{"formula": "CCl₂F₂", "sg": "#43", "xc": "BSE on r²SCAN", "linear dichroism of the C K edge [Mb]": 21.00, "depth of the C K edge's first peak under the conduction band by the Bethe-Salpeter equation [eV]": 5.3}
{"formula": "Fe2Co3Si", "sg": "P-3m1", "case": "double counting: fixed, bands: r2scan, kelvin: 600", "xc": "r²SCAN+DMFT at 600 K with a fixed double counting", "resistivity's change with a tenth of the assumed scattering rate [%]": 8, "paramagnet's power factor at 600 K by DMFT [μW/(cm K²)]": 3.5, "paramagnet's electronic thermal conductivity at 600 K by DMFT [W/(m K)]": 9.6}
{"formula": "InS₃Sc", "sg": "#36", "xc": "HSE06 with spin-orbit coupling where it matters, averaged at 300 K, over all directions", "mean hole mass in HSE06 [mₑ]": 0.69}
{"formula": "LiN₃V₂ (001)", "sg": "#63", "xc": "DFT (r2SCAN)", "surface energy [J/m²]": 0.62}